Computed values

the reaction SiH3Cl* → SiH3* + Cl* on Si-terminated PtSi(011) (axes b < a < c) was studied in RPBE//rev-vdW-DF2 (remark: the reactant is unbound in this method, so this means little), where its activation barrier from the adsorbed reactant equals 0.70 eV. Within rev-vdW-DF2, scission of surface-bound Ti(HI)NI into surface-bound TiNI and HI on the N/Ti termination of TiN(100) (remark: this method missed its lab check; the top lies below the separated reactants or products) is found to have an activation barrier from the adsorbed reactant of 0.40 eV.